A C atom (bonded to 1 C at 1.56 Å and 3 Si at 1.92 to 1.95 Å; 1.7 Å from the defect's centre; 2.4 Å into the 4H-SiC from the interface) at a Si vacancy (charge +1; spin moment 1 μB; 3.8 Å into the 4H-SiC from the interface) in a stack of SiO2 layer on the 4H-SiC(11-20) surface was studied in HSE06 hybrid DFT (remark: one small model of the interface; atoms move off their sites), where its intrinsic-atomic-orbital (IAO) charge of C (ground state) equals -0.78 e.